Calculated properties

Formula, Symmetry, Case, lab value, Functional, Remark, Result
NiAs-type cobalt monoantimonide, P6₃/mmc, -, "density 8.8 g/cm³ (hexagonal, 298 K)", r2SCAN+rVV10, -, theoretical density 9.09 g/cm3; energy relative to the most stable decomposition products 52 meV/atom; atomization energy per atom 3.94 eV per atom; DOS at EF 0.49 per eV per atom
antiperovskite Ce3AlN, Pm-3m, -, -, r2SCAN meta-GGA, -, G 47 GPa; modulus of elasticity 113 GPa
CuB₁₁S₁₂O₅₄, P1, -, -, r2SCAN+rVV10, -, bulk modulus 38 GPa
Li₂NiSn₃O₈, P4₃32, -, -, r2SCAN meta-GGA, the magnetic order is undecided, maximum local magnetic moment 1.65 Bohr magnetons; net magnetization 0.14 T
SmPt₂Cu₃, P6/mmm, (11-21) surface plane, -, r2SCAN meta-GGA, -, specific surface energy 1.56 J/m2
HfGeS₃, Pnma, Ga-for-Hf substitution, -, "the study of a defect (r2SCAN+rVV10, against HSE06's band edges, with one trapped carrier's self-interaction removed)", -, "formation energy of the defect with the Fermi level at mid-gap, under growth conditions that favour it 1.02 eV"
Sr₂₃Ni₂₄VO₇₂, P1, -, -, r2SCAN+U, -, theoretical density 5.29 g/cm3; energy relative to the most stable decomposition products 52 meV/atom
Sc2InN, P63/mmc, -, -, DFT (PBEsol), -, bulk modulus 108 GPa